Task: estimate the r2SCAN ΔSCF result for an In atom (neighbours O at 2.05, 2.10, 2.15, 2.17, 2.18 and 2.47 Å; nearest metal Ga at 3.20 Å; 3.32 Å from the defect) at interstitial H (charge +1; as a hydroxyl; nearest metals Ga at 2.4 Å, In at 2.6 Å, Ga at 2.7 Å, Ga at 2.7 Å and In at 3.2 Å) in amorphous In-Ga-Zn oxide (In:Ga:Zn = 3:2:1) (remark: not checked against measurements; a learned potential made the glass; without the cell's charged background, about 0.2 eV higher per unit of positive charge).
Answer: core-level In 3d binding-energy shift (relative to its element's mean in the defect-free film) -0.26 eV

Task: estimate the HSE06 ΔSCF on r2SCAN geometries result for an In atom (with a share of the trapped electrons; neighbours O at 2.06, 2.12, 2.36 and 2.36 Å; nearest metal Ga at 2.60 Å; 3.05 Å from the defect) at interstitial H (charge -1; as a hydroxyl; nearest metals Ga at 2.5 Å, Ga at 2.6 Å, In at 2.8 Å, In at 3.0 Å and In at 3.1 Å) in In-Ga-O in the amorphous phase (In:Ga at. ratio 1:2) (remark: not checked against measurements; a learned potential made the glass; metals trap two of the electrons, and in HSE06 such forms are almost never as stable as charge +1; includes a lasting rearrangement of the glass; without the cell's charged background, about 0.2 eV higher per unit of positive charge).
Answer: core-level In 3d binding-energy shift (relative to its element's mean in the defect-free film) -0.30 eV

Q: What does LAK ΔSCF on r2SCAN geometries give for an In atom (with a share of the trapped electrons; neighbours O at 2.09, 2.24 and 2.26 Å; nearest metal Zn at 2.54 Å; 1.81 Å from the defect) at an O vacancy (charge 0; the missing O was bonded to 2 In, 1 Ga and 1 Zn; nearest metals Zn at 1.4 Å, In at 1.8 Å, In at 2.3 Å, Ga at 2.7 Å and Ga at 3.8 Å) in amorphous In-Ga-Zn-O (In:Ga:Zn = 2:3:1) (remark: not checked against measurements; a learned potential made the glass)?
A: The core-level In 3d binding-energy shift (relative to its element's mean in the defect-free film) is -0.36 eV.

Q: What does r2SCAN ΔSCF give for an In atom (with a share of the trapped electrons; neighbours O at 2.16, 2.16, 2.29 and 2.34 Å; nearest metal In at 3.08 Å; 2.77 Å from the defect) at interstitial H (charge -1; as a hydroxyl; nearest metals Zn at 2.3 Å, In at 2.5 Å, In at 2.7 Å, In at 2.8 Å and In at 2.9 Å) in In-Zn-O in the amorphous phase (In:Zn at. ratio 2:1) (remark: not checked against measurements; a learned potential made the glass; it may ionize in a larger cell; metals trap two of the electrons, and in HSE06 such forms are almost never as stable as charge +1; without the cell's charged background, about 0.2 eV higher per unit of positive charge)?
A: The core-level In 3d binding-energy shift (relative to its element's mean in the defect-free film) is -0.21 eV.

Q: What does r2SCAN ΔSCF give for an In atom (neighbours O at 2.06, 2.10, 2.12, 2.15 and 2.33 Å; nearest metal Ga at 2.94 Å) in amorphous In-Ga oxide (In:Ga = 1:5) (defect-free, quenched sample 7) (remark: not checked against measurements; a learned potential made the glass)?
A: The core-level In 3d binding-energy shift (relative to its element's mean in the defect-free film) is 0.12 eV.

Q: What does LAK ΔSCF on r2SCAN geometries give for an In atom (with a share of the trapped electrons; neighbours O at 2.15, 2.18, 2.20, 2.27 and 2.31 Å; nearest metal Zn at 2.62 Å; 2.53 Å from the defect) at interstitial H (charge -1; as a hydroxyl; nearest metals Ga at 2.4 Å, In at 2.5 Å, Ga at 2.5 Å, Zn at 2.6 Å and Zn at 2.6 Å) in amorphous In-Ga-Zn-O (In:Ga:Zn = 5:1:6) (remark: not checked against measurements; a learned potential made the glass; it may ionize in a larger cell; metals trap two of the electrons, and in HSE06 such forms are almost never as stable as charge +1; includes a lasting rearrangement of the glass; without the cell's charged background, about 0.2 eV higher per unit of positive charge)?
A: The core-level In 3d binding-energy shift (relative to its element's mean in the defect-free film) is -0.67 eV.

Q: What does LAK ΔSCF on r2SCAN geometries give for an In atom (neighbours O at 2.13, 2.16, 2.19 and 2.20 Å; H at 1.83 Å; nearest metal Ga at 3.04 Å; 1.82 Å from the defect) at an O vacancy holding one H (charge -1; as H on metal; the missing O was bonded to 4 In; nearest metals In at 2.0 Å, In at 2.2 Å, In at 2.4 Å, In at 2.6 Å and Ga at 3.4 Å) in In-Ga-O in the amorphous phase (In:Ga at. ratio 2:1) (remark: not checked against measurements; a learned potential made the glass; it may ionize in a larger cell; metals trap two of the electrons, and in HSE06 such forms are almost never as stable as charge +1; includes a lasting rearrangement of the glass; without the cell's charged background, about 0.2 eV higher per unit of positive charge)?
A: The core-level In 3d binding-energy shift (relative to its element's mean in the defect-free film) is 0.62 eV.

Q: What does HSE06 ΔSCF give for an In atom (bonded to 3 O at 2.08 to 2.16 Å and 1 N at 2.16 Å; bonded to the added N; 6.0 Å into the amorphous InGa3Zn2O8 from the other interface) at an O vacancy with added N (charge -1; 6.2 Å into the amorphous InGa3Zn2O8 from the interface) in a stack of non-crystalline HfO₂ layer over a non-crystalline InGa₃Zn₂O₈ underlayer (remark: atoms' shifts narrowly missed their lab check; one small model of the interface; includes a wider rearrangement of the stack)?
A: The core-level In 3d binding-energy shift (relative to the mean line inside the amorphous InGa3Zn2O8 without the defect) is -0.07 eV.

Task: estimate the r2SCAN ΔSCF result for the nearest metal to an H on metal at interstitial H (charge -1) in amorphous In-Ga-Zn-O (In:Ga:Zn = 5:1:3) (remark: not checked against measurements; a learned potential made the glass; without the cell's charged background, about 0.2 eV higher per unit of positive charge; some sites include a lasting rearrangement of the glass; most sites probably have a lower form).
Answer: core-level In 3d binding-energy shift (relative to its element's mean in the defect-free film, mean over 13 sites where that is In) -0.21 eV, core-level In 3d binding-energy shift (relative to its element's mean in the defect-free film, lowest of 13 sites where that is In) -0.49 eV, core-level In 3d binding-energy shift (relative to its element's mean in the defect-free film, highest of 13 sites where that is In) 0.07 eV, core-level In 3d binding-energy shift (relative to its element's mean in the defect-free film, mean over the 3 sites where it's bonded to 4 O and 1 H) -0.31 eV, core-level In 3d binding-energy shift (relative to its element's mean in the defect-free film, mean over the 8 sites where it's bonded to 5 O and 1 H) -0.16 eV and core-level Zn 2p binding-energy shift (relative to its element's mean in the defect-free film, mean over 11 sites where that is Zn) -0.04 eV

Task: estimate the HSE06 ΔSCF on r2SCAN geometries result for an In atom (with a share of the trapped electrons; neighbours O at 2.15, 2.20, 2.28 and 2.33 Å; nearest metal Ga at 2.78 Å; 1.67 Å from the defect) at an O vacancy (charge 0; the missing O was bonded to 2 In and 1 Ga; nearest metals In at 1.7 Å, Ga at 1.8 Å, In at 2.6 Å, Zn at 3.7 Å and Ga at 3.8 Å) in amorphous In-Ga-Zn-O (In:Ga:Zn = 10:1:1) (remark: not checked against measurements; a learned potential made the glass).
Answer: core-level In 3d binding-energy shift (relative to its element's mean in the defect-free film) 0.26 eV

Task: estimate the HSE06 ΔSCF on r2SCAN geometries result for an In atom (neighbours O at 2.05, 2.11, 2.16, 2.16 and 2.36 Å; nearest metal Ga at 3.03 Å) in amorphous InGaZnO₄ cooled from the melt at 3 K/ps (no defects, quench #6) (remark: not checked against measurements; a learned potential made the glass).
Answer: core-level In 3d binding-energy shift (relative to its element's mean in the defect-free film) 0.35 eV

Q: What does r2SCAN ΔSCF give for an In atom (with a share of the trapped electrons; neighbours O at 2.07, 2.24, 2.25 and 2.36 Å; nearest metal Zn at 2.56 Å; 3.49 Å from the defect) at interstitial H (charge -1; as a hydroxyl; nearest metals Zn at 2.6 Å, In at 2.9 Å, In at 2.9 Å, Ga at 3.0 Å and In at 3.1 Å) in amorphous In-Ga-Zn-O (In:Ga:Zn = 3:1:1) (remark: not checked against measurements; a learned potential made the glass; it may ionize in a larger cell; metals trap two of the electrons, and in HSE06 such forms are almost never as stable as charge +1; without the cell's charged background, about 0.2 eV higher per unit of positive charge)?
A: The core-level In 3d binding-energy shift (relative to its element's mean in the defect-free film) is -0.57 eV.